Computed values

1. W(110) (clean surface), methoxo(methyl)bis(methylcyclopentadienyl)hafnium adsorbed on a full inhibitor layer of acetic acid (bound by AcOH → C2H3O2* + ½ H2; 7.4 per nm²), in-plane cell area 1.48 nm²: rev-vdW-DF2//r²SCAN+rVV10 (remark: not checked against measurements; its electronic state is in doubt) molecular adsorption energy (negative if bound) -0.54 eV
2. Ru(0001) (clean surface), HfCl4 adsorbed on a full inhibitor layer of benzaldehyde (bound by benzaldehyde → C7H5O* + ½ H2; 2.5 per nm²), in-plane cell area 1.57 nm²: optB88-vdW//r²SCAN+rVV10 (remark: not checked against measurements; the inhibitors move aside, over an unknown barrier) molecular adsorption energy (negative if bound) -1.22 eV
3. amorphous TiO2 surface bearing 4.1 OH groups per nm², MoO2Cl2 adsorbed on a full inhibitor layer of aniline (bound by aniline + OH* → C6H6N* + H2O; 2.7 per nm²), less one molecule per cell,, in-plane cell area 1.46 nm²: optB88-vdW//r²SCAN+rVV10 (remark: not checked against measurements; one patch of a glass that a learned potential made) molecular adsorption energy (negative if bound) -1.45 eV
4. methyl-terminated amorphous SiO2 with residual OH (2.8 Si-CH3 and 1.4 OH per nm²), a model of SiOCH, SiH2I2 adsorbed, in-plane cell area 1.45 nm²: optB88-vdW//r²SCAN+rVV10 (remark: not checked against measurements; one patch of a glass that a learned potential made; the slab may have a lower form) molecular adsorption energy (negative if bound) -0.78 eV
5. amorphous HfO2 surface bearing 6.7 OH groups per nm², H2O adsorbed on a full inhibitor layer of chlorotrimethylsilane (bound by SiMe3Cl + H* → SiC3H9* + HCl; 2.5 per nm²), in-plane cell area 1.19 nm²: rev-vdW-DF2//r²SCAN+rVV10 (remark: r2SCAN+rVV10 missed its lab check on layers' densities and losses; one patch of a glass that a learned potential made) molecular adsorption energy (negative if bound) -0.85 eV
6. wurtzite CoO(0001) with 5.7 bridging OH per nm² (a model of cobalt's native oxide), bis(ethylcyclopentadienyl)ruthenium adsorbed on a full inhibitor layer of butanethiol (bound by BuSH + OH* → C4H9S* + H2O; 5.7 per nm²), 1.40 nm² cell: optB88-vdW//r²SCAN+rVV10 (remark: not checked against measurements; this method nearly closes the oxide's gap) molecular adsorption energy (negative if bound) -0.69 eV
7. Mo(110) (clean surface), MoO2Cl2 adsorbed on a full inhibitor layer of N,N-dimethylaniline (bound by PhNMe2 → C8H10N* + ½ H2; 2.0 per nm²), less one molecule per cell,, in-plane cell area 1.54 nm²: rev-vdW-DF2//r²SCAN+rVV10 (remark: not checked against measurements) molecular adsorption energy (negative if bound) -4.22 eV
8. a-Si3N4 slab terminated by NH2 (4.3 nm⁻²) and NH (4.3 nm⁻²), HfI4 adsorbed, in-plane cell area 1.16 nm²: ωB97M-V//r²SCAN+rVV10 (remark: not checked against measurements; includes a surface proton's move; one patch of a glass that a learned potential made; the slab has a lower form) molecular adsorption energy (negative if bound) -2.55 eV
9. Cu(100), with half a layer of Cl in fourfold hollows (c(2×2)), butanethiol adsorbed, 1.01 nm² cell: optB88-vdW//r²SCAN+rVV10 (remark: not checked against measurements) molecular adsorption energy (negative if bound) -0.54 eV
10. amorphous Ta2O5 surface bearing 4.7 OH groups per nm², 3-hexyne adsorbed, in-plane cell area 1.27 nm²: ωB97M-V//r²SCAN+rVV10 (remark: not checked against measurements; one patch of a glass that a learned potential made; the slab has a lower form) molecular adsorption energy (negative if bound) -1.00 eV
11. clean (100)-oriented TiN surface, RuO4 adsorbed on a full inhibitor layer of CF3COOH (bound by CF3COOH → C2O2F3* + ½ H2; 5.6 per nm²), less one molecule per cell,, in-plane cell area 1.78 nm²: r²SCAN+rVV10 (remark: not checked against measurements) molecular adsorption energy (negative if bound) -4.30 eV
12. Cu native-oxide surrogate, Cu2O(100) with 5.6 bridging OH per square nanometer, tricarbonyl(cycloheptatriene)molybdenum adsorbed, in-plane cell area 1.43 nm²: rev-vdW-DF2//r²SCAN+rVV10 (remark: not checked against measurements) molecular adsorption energy (negative if bound) -0.77 eV
13. a-Al2O3 surface covered with fluorine at 7.2 atoms/nm², RuO4 adsorbed, in-plane cell area 1.11 nm²: r²SCAN+rVV10 (remark: not checked against measurements; one patch of a glass that a learned potential made; the slab has a lower form) molecular adsorption energy (negative if bound) -0.94 eV
14. Si(100)-(2×1), with one H on each dimer atom, carrying the product of Mo(CO)6 → Mo(CO)5* + CO, H2 adsorbed, in-plane cell area 1.18 nm²: r²SCAN+rVV10 (remark: not checked against measurements) molecular adsorption energy (negative if bound) -0.06 eV